Calculated properties

Calculations on the etch step (*C)2(*CH)CH + H2O(g) → (*C)(*CH)CH(OH) + *CH (H2O breaking the C-C back bond) on diamond(100)-(2×1) with each dimer atom capped by one H (supercell cross-section 1.01 nm²) with HSE06-D3(BJ)//r²SCAN+rVV10 with a CCSD(T) cluster correction (remark: not checked against measurements) yield an initial-state adsorption energy E_ad (negative for binding) of -0.10 eV and a reaction energy from separated reactants to product of 3.61 eV.
Calculations on the reaction O-SiH2Me* + NH3 → O-SiHMe(NH2)* + H2 (co-reactant's ligand exchange; following O-H* + SiH3Me → O-SiH2Me* + H2; the grafted Si is bonded to one O of the surface) on α-cristobalite SiO2(101) with a single-silanol density of 4.9 nm⁻² (slab area 1.63 nm² per cell) with r²SCAN+rVV10 (remark: not checked against measurements) yield a reactant E_ad (negative for exothermic adsorption) of -0.77 eV, an E_rxn (non-interacting reactants to non-interacting products) of -0.96 eV, a ΔE_rxn from separated reactants to products still adsorbed on the surface of -1.02 eV and an E_des of the gas-phase product of 0.06 eV.
With RPBE//r²SCAN+rVV10, we obtain for the reaction O-H* + MoCl5 → O-MoCl4* + HCl (first ligand exchange) on hydroxylated monoclinic HfO2(-111), with 2.3 terminal OH and 2.3 bridging OH per nm² (1.31 nm² cell) (remark: not checked against measurements; other bonds change too) a pre-reaction adsorption energy, negative when bound of -0.89 eV.
Calculations on the reaction O-H* + In(EtCp) → O-In* + EtCpH (first ligand exchange) on hydroxylated bixbyite In2O3(111), with 3.4 bridging OH per nm² (1.78 nm² cell) with RPBE//r²SCAN+rVV10 (remark: not checked against measurements; a bond of the adsorbed molecule has already changed) yield a pre-reaction adsorption energy, negative when bound of -0.52 eV.